Computed values

a 7-layer stack of MoS2 in AbA BcB CaC AbA BcB CaC AbA stacking, sites lettered from the bottom, anions in capitals | r2SCAN+rVV10 | interlayer distance between the facing atomic planes of layers 1 and 2 from the bottom 3.104 Å | interlayer distance between the facing atomic planes of layers 2 and 3 from the bottom 3.092 Å | interlayer distance between the facing atomic planes of layers 3 and 4 from the bottom 3.089 Å | interlayer distance between the facing atomic planes of layers 4 and 5 from the bottom 3.089 Å | interlayer distance between the facing atomic planes of layers 5 and 6 from the bottom 3.093 Å | interlayer distance between the facing atomic planes of layers 6 and 7 from the bottom 3.104 Å
a 4-layer stack of WS2 in AbA BaB AbA BaB stacking, sites lettered from the bottom, anions in capitals | optB86b-vdW (remark: not checked against measurements) | interlayer distance between the facing atomic planes of layers 1 and 2 from the bottom 3.073 Å | interlayer distance between the facing atomic planes of layers 2 and 3 from the bottom 3.072 Å | interlayer distance between the facing atomic planes of layers 3 and 4 from the bottom 3.073 Å
4-layer WSe2 slab in the AbA CaC AcA CaC stacking configuration, atomic planes listed from the bottom, A/B/C for anions and a/b/c for cations | optB86b-vdW (remark: not checked against measurements) | interlayer distance between the facing atomic planes of layers 1 and 2 from the bottom 3.200 Å | interlayer distance between the facing atomic planes of layers 2 and 3 from the bottom 3.190 Å | interlayer distance between the facing atomic planes of layers 3 and 4 from the bottom 3.189 Å